crystal & symmetry & case & method & remark & result \\
\hline
tetragonal Al$_2$Sc$_3$N$_5$ & I$\bar{4}$m2, No. 119 & at the lattice parameters of Sc$_3$Ga$_2$N$_5$ & r²SCAN & - & reciprocal of the direction-averaged inverse hole effective mass 1.904 m_0 \\
tetragonal LaAsO$_4$ (lanthanum orthoarsenate) & I4$_1$/amd, No. 141 & - & GGA-PBEsol & - & V/N 15 Å³ per atom \\
NpH2 & Fm-3m & +2.4% biaxial strain in the (001) plane & GGA-PBEsol & not the ground state & V/N 11 Å³ per atom \\
orthorhombic InRhMg$_2$ & Cmcm, No. 63 & strained +3.6% in shear between [001] and [010] & PBEsol+DMFT & - & max. long-lived d moment (PM state) 0.049 μB; maximum instantaneous local moment of a d shell 1.030 μB; quasiparticle mass renormalisation 1.057 \\
orthorhombic Sn$_8$CuIn & C222, No. 21 & - & r²SCAN & - & V/N 26 Å³ per atom \\
ZrMoSi2C4 & P3m1 & P3m1 order with 10% unlike pairs & HSE06 & - & calculated bandgap 0.0 eV \\
tetragonal Ga$_3$HgIr$_4$ & P4/mmm, No. 123 & at the lattice parameters of Ir$_4$ZnGa$_3$ & GGA-PBEsol & - & mean density of states in a window of roughly ±0.2 eV centred on E$_F$ 0.217 states/eV per atom \\
Fe5Pt4Pd & Pmmm & at 4 GPa & GGA-PBEsol & - & lattice constant a 2.666 Å; length of lattice vector b 3.692 Å; c-axis length 13.34 Å; mass density 14.74 g/cc; average nearest-neighbour interatomic distance 2.636 Å; shortest Fe–neighbor distance in the first coordination shell 2.629 Å \\
O1-nickel(IV) oxide & - & strained +1.12% in shear between [11$\bar{2}$0] and [1$\bar{1}$00] & r²SCAN+D3(BJ) & - & strain energy E$_s$ 0.568 meV per atom; shear stress σ$_s$ 1.661 GPa \\
C10F8 & P21/c & at 1 GPa & rVV10 & doubtful & electron effective mass 6.38 m_0 \\
delafossite copper(I) aluminate & R$\bar{3}$m, No. 166 & - & LAK & - & electron effective mass 0.71 m_0 \\
rhombohedral CdHgSTe & R3m, No. 160 & -1% (0001) biaxial strain & SG4 & - & strain energy E$_s$ 1.559 meV per atom; average in-plane stress (tensile positive) -0.777 GPa \\
Pt5Ni4Co & P4/mmm & +5.4% shear strain between [110] and [001] & EAM (force field) & - & strain energy E$_s$ 10.29 meV per atom; shear stress σ$_s$ 4.838 GPa \\
tetragonal UGeO$_4$ & I4$_1$/amd, No. 141 & - & r²SCAN & - & formation energy from the elements -2.7 eV per atom \\
trigonal Nb$_2$ZrSi$_2$C$_5$ & P3m1, No. 156 & ordered, space group P3m1, 30% unlike pairs & HSE06 & doubtful: it includes the strain energy of another functional's geometry & total energy with respect to the P3m1 configuration with 20% unlike-atom pairs 22.16 meV per atom \\
Ni2SSe & P-4m2 & - & N12-SX & doubtful & calculated bandgap 1.2 eV \\